An isolated sheet of GaS2 (space group P-1) (1L nanosheet) was studied in r²SCAN+D3(BJ), where its average electron effective mass equals 0.37 m0.
An isolated sheet of ZrSn2S5Se (space group Cm) (number of layers: 2) was studied in HISS, where its average electron effective mass equals 0.87 m0.
Ga2Al3P3Sb2 (space group Imm2) was studied in WC (remark: doubtful), where its average electron effective mass equals 0.13 m0.
Within DFT-HSE06, MgHg3S4 (space group P-43m) is found to have an average electron effective mass of 0.13 m0.
ZrTiS4 (space group P2/m) was studied in DFT-r2SCAN, where its average electron effective mass equals 0.60 m0.
Within DFT-r2SCAN, La5InSc2O12 (space group P1) is found to have an average electron effective mass of 0.63 m0.
PbBiPO5 (space group P-1) was studied in DFT-PBEsol, where its average electron effective mass equals 0.66 m0.
Within PBEsol+D3(BJ), B4P3Sb (space group I-42m) is found to have an average electron effective mass of 0.30 m0.
Cs2MgBr2Cl2 (space group I4/mmm) was studied in DFT-r2SCAN, where its average electron effective mass equals 0.40 m0.
Zn2HfO4 (space group Pbam) was studied in DFT-PBEsol, where its average electron effective mass equals 0.30 m0.
Al4PAs2Sb (space group I-4) was studied in SCAN, where its average electron effective mass equals 0.28 m0.
Within DFT-r2SCAN, Au4In3SbO8 (space group R-3m) is found to have an average electron effective mass of 1.06 m0.